Relaxed structures from a DFT study of the gas-phase reaction Ru(cymene) + Si(OH)4 → RuH(OSi(OH)3)(cymene); second reactant: a molecular model of a silanol, in a model with no Si-H, surface modeled: silica, cymene: p-cymene

They can include metastable forms and fragments. Learned potentials proposed many of the starting structures.

A free molecule (10 C, 18 H, 4 O, 1 Ru and 1 Si atoms, singlet), relaxed in ωB97X-D3(BJ):
34
pbc="F F F"
Ru -0.635 0.508 -0.248
C -1.804 -0.497 -3.129
H -1.583 -1.181 -3.964
H -2.003 0.501 -3.545
H -2.715 -0.85 -2.624
C -0.648 -0.458 -2.164
C 0.289 0.61 -2.194
H 0.179 1.413 -2.925
C 1.272 0.701 -1.167
H 1.911 1.584 -1.108
C 1.355 -0.275 -0.136
C 2.379 -0.118 0.974
H 2.547 0.967 1.08
C 3.702 -0.772 0.552
H 4.082 -0.348 -0.391
H 3.569 -1.857 0.405
H 4.471 -0.63 1.328
C 1.889 -0.647 2.324
H 2.594 -0.356 3.118
H 0.891 -0.25 2.562
H 1.838 -1.749 2.329
C 0.498 -1.429 -0.225
H 0.523 -2.172 0.573
C -0.469 -1.536 -1.225
H -1.178 -2.367 -1.216
H -0.62 2.094 -0.009
O -1.193 0.357 1.764
Si -2.623 1.01 1.578
O -3.877 0.328 2.375
H -3.79 -0.617 2.53
O -2.82 0.76 -0.118
H -3.163 1.531 -0.581
O -2.83 2.617 1.835
H -2.038 3.129 1.641

A free molecule (10 C, 18 H, 4 O, 1 Ru and 1 Si atoms, singlet), relaxed in ωB97X-D3(BJ):
34
pbc="F F F"
Ru -0.624 -0.172 0.484
C -0.076 -2.469 2.773
H 0.718 -3.12 3.172
H -0.36 -1.755 3.56
H -0.95 -3.095 2.541
C 0.404 -1.74 1.545
C 0.064 -2.191 0.244
H -0.561 -3.077 0.124
C 0.416 -1.403 -0.897
H 0.041 -1.689 -1.879
C 1.115 -0.178 -0.738
C 1.389 0.763 -1.897
H 1.429 1.772 -1.457
C 2.757 0.439 -2.514
H 3.007 1.16 -3.308
H 3.559 0.471 -1.759
H 2.754 -0.57 -2.959
C 0.275 0.774 -2.944
H 0.212 -0.183 -3.488
H -0.694 0.981 -2.467
H 0.473 1.559 -3.691
C 1.609 0.17 0.573
H 2.137 1.117 0.703
C 1.262 -0.588 1.687
H 1.531 -0.243 2.688
H -1.993 -0.491 -0.282
O -1.068 1.844 0.133
Si -2.319 1.89 1.103
O -1.959 0.519 2.089
H -2.722 -0.043 2.258
O -3.827 1.643 0.506
H -3.833 1.056 -0.258
O -2.494 3.208 2.054
H -1.671 3.639 2.299
